crystal	symmetry	case	functional	remark	result
ordered Rb0.5Na2.5As	#71	(010) surface plane, 8.9 Å film	r2SCAN	-	surface energy 0.3 J/m²
MnFe2CoPt2	#99	-	rMS-RPBEl	-	DOS within ~0.2 eV of E_F 0.883 states/eV per atom; spin polarization near the Fermi level 35.90 %; largest on-site spin moment 3.004 μB
Mo2Zn	-	slab cut parallel to the (10-10) plane, about 12 Å thick ({211} on the underlying cubic axes)	PBEsol	-	length of lattice vector a 2.629 Å; b 4.416 Å; mean nearest-neighbor separation 2.514 Å; separation of the outermost nuclei along the surface normal 9.731 Å
KTlCl2	#123	substitutional Sr impurity at the K site (Sr_K), 1 in 8	r2SCAN	-	length of lattice vector a 5.442 Å; lattice parameter c 3.739 Å; average nearest-neighbor distance at the 8-coordinate dopant site 3.118 Å; relative variation of the volume per atom 0.533 %
MgSc2In	#47	(110) surface plane, 5.2 Å film	SG4	-	DOS within ~0.2 eV of E_F 1.656 states/eV per atom
Cr3Ir	#223	-	PBEsol	-	DOS within ~0.4 eV of E_F 1.360 states/eV per atom
HgZn3S3Te	#156	substitutional Se impurity at the S site (Se_S) (next to 3 Hg and 1 Zn), 1 in 12	GAM	-	substitutional energy 0.1 eV
In3GaAlSb5	#44	(100) surface plane, 9.0 Å film	r2SCAN	-	surface energy 0.5 J/m²
K2PdF3Cl	#38	neutral Pd vacancy (V_Pd), 28-atom cell	DD-r2SCANH	-	calculated E_gap (HOMO-LUMO) 2.846 eV; M_tot per cell 2 μB; largest on-site spin moment 0.604 μB
NiMoB	#125	-	PBEsol	-	calculated E_gap 0.0 eV
HfNbSn	#139	(001) surface plane, 22.7 Å film	HSE06	doubtful: it includes the strain energy of another functional's geometry	surface energy 1.3 J/m²
Co2Cu5Al	Pmm2	-	PBEsol	-	DOS within ~0.4 eV of E_F 0.774 states/eV per atom; spin polarization near the Fermi level -50.54 %; largest on-site spin moment 1.325 μB